N on O's site in a stack of monoclinic HfO2(010) between TiN(001) electrodes, 7.0 Å from the electrode's outer plane at interface 1, in the monoclinic HfO2, at a site bonded to 3 Hf, 9.4×10¹³ per cm² / LAK (remark: one site in one model) / charge state adopted at the electrode's Fermi energy -1 e / number of electrons donated to the metal gate by the defect, Bader partitioning -0.55 / Bader charge on N -1.80 e